Simulation summary

formula & symmetry & theory & lowest optical phonon frequency at Γ (imaginary shown as negative) [1/cm] \\
\hline
Ca2BiSb2 & Immm & MACE-MPA-0 (machine-learned potential) & 56.78 \\